Calculated properties

According to r²SCAN, an ordered alloy with Mg on 1 of 8 Al sites in AlN (space group P63mc) (wurtzite structure, neutral Al7MgN8 cell of symmetry P3m1, in shear on (10-10) along [-12-10], other stresses relaxed) has a volume strain ε$_{V}$ under 1.4% applied shear strain of 0.0 %, a volume strain ε$_{V}$ under 3.5% applied shear strain of 0.0 %, a volume strain ε$_{V}$ under 7% applied shear strain of -0.2 %, a volume strain ε$_{V}$ under 10.5% applied shear strain of -0.4 %, a volume strain ε$_{V}$ under 14% applied shear strain of -0.8 % and a volume strain ε$_{V}$ under 17.5% applied shear strain of -1.3 %.